Computed values

We ran rev-vdW-DF2 on AlH(CH3) on Al-terminated θ-CuAl2(001) and found that its d_min(Al_ads-Al_surf) is 2.60 angstrom, its nearest-neighbour H_ads–Al_surf distance is 1.73 angstrom, its d(Al–C) in the adsorbate is 1.97 angstrom, its d(C–H) in the adsorbate is 1.10 angstrom and its d(Al–H) in the adsorbate is 1.76 angstrom.
We ran rev-vdW-DF2 on Al(C2H5) adsorbed on Al-terminated RuAl(100) and found that its d_min(Al_ads-Al_surf) is 2.67 angstrom, its nearest-neighbour Al_ads–Ru_surf distance is 3.13 angstrom, its nearest-neighbour C_ads–Al_surf distance is 2.32 angstrom, its d(Al–C) in the adsorbate is 2.16 angstrom, its d_max(C-H) within the adsorbate is 1.12 angstrom and its C–C bond length in the adsorbate is 1.53 angstrom.